With r²SCAN, we obtain for B on Ga's site in wurtzite GaN (space group P63mc) (charge +1, C3v symmetry, local vibrational mode: the 6th highest of 6, 2-fold degenerate, in a phonon gap) (remark: its lab check passed, but had no case like this) an isotope shift of the harmonic wavenumber (¹⁰B in place of ¹¹B at the defect's B) of 3.6 cm-1.